DFT results

With LDA, we obtain for MgCoHf₂ [F4̄3m, No. 216] a total magnetic moment per atom of 0.00 μB/atom. With HSE06, we obtain for NiCaO₃ [Pm3̄m, No. 221] (remark: doubtful) a bulk modulus K of 156 GPa. With optB86b-vdW, we obtain for Sn₂Pd₂Sr [P4/nmm, No. 129] (remark: doubtful: it includes the strain energy of another functional's geometry) a heat of formation of -0.74 eV per atom. Calculations on Pb2FeBiO6 [Fm-3m] with HSE06 (remark: doubtful: it includes the strain energy of another functional's geometry) yield a heat of formation of -1.05 eV per atom. With v2-sregTM, we obtain for EuCsTe₂ [P6₃/mmc, No. 194] ([0001] axis strained uniaxially by +1.2%) an average DOS within approximately ±0.2 eV of the Fermi level of 1.103 states/eV per atom, a spin polarization near the Fermi level of 80.72 % and a largest on-site spin moment of 6.282 μ_B. With HSE06, we obtain for Sn₂Al₂AgLiSe₈ [Imm2, No. 44] (under uniaxial strain of +1.5% in the [001] direction, other dimensions fixed) a calculated minimum direct energy gap of 0.867 eV and a median optical transition energy of 5.280 eV. When GeS2 (amorphous) is measured, the optical gap is 3.2 eV (298 K, approximate). Calculations on GeS₂ [P4₁2₁2, No. 92] with r2SCAN-L yield a calculated VBM–CBM gap of 1.92 eV. With PBEsol, we obtain for Mg2ZrTiO6 [R3] (+2% biaxial strain in the (11-20) plane) an optical absorption threshold at 10 per micron of 3.744 eV, a reflectance at 589 nm of 16.35 %, a refractive index at a wavelength of 589 nm of 2.358, a k (589 nm) of 0.000, a refractive index at a wavelength of 193 nm of 2.185 and a k (193 nm) of 1.213.